Computed values

Compound; Theory; Remark; d_min(adatom–Rh) at the saddle point of the lowest-energy hopping path [Å]; Δz from the clean surface's topmost atom, at the saddle point of the hop with the lowest activation energy [Å]; Bader charge at the saddle point for the most favorable hop [e]; Absolute Hirshfeld spin moment of the adatom at the saddle point of the easiest hop [μ_B]
single rhodium adatom on rhodium (111) with indium on a quarter of the top-layer lattice sites; DFT (PBEsol); the added element's arrangement is assumed; 2.32; 1.54; -0.13; 0.00